DFT results

1. MoSiC2 (space group P-4m2), neutral F interstitial, biaxially strained by +1% in the (001) plane (ordered-cell indices), supercell of 32 atoms: DFT-PBE largest shift of a host atom 0.188 Å
2. zabuyelite (Li2CO3) (space group C2/c), (001) surface, 8.7 Å film: DFT-PBE electron affinity 1.01 eV
3. B3Al2As5 (space group C2): DFT-r2SCAN lattice constant a 11.34 Å, lattice constant b 5.174 Å, lattice constant c 8.055 Å, density 4.487 g/cm³, mean distance to the nearest neighbour 2.168 Å, β of the conventional cell 133.8 °
4. ScYN2, (100) surface slab, parent-cubic {110} orientation, thickness of about 8 Å, with replacement of the outermost yttrium by lanthanum: DFT-PBE calculated band gap 0.00 eV